Calculated properties

formula, system, theory, remark, ²⁷Al quadrupolar coupling constant [MHz]
aluminium nitride (AlN), "Ta_Al defect, charge +1, spin 1/2, about Cs symmetry, nucleus: Al with 4 N at 1.87 to 1.91 Å, 3.03 Å from the atom with the most spin", r2SCAN on HSE06 geometries, "the sign means little, as η is near 1", 4.55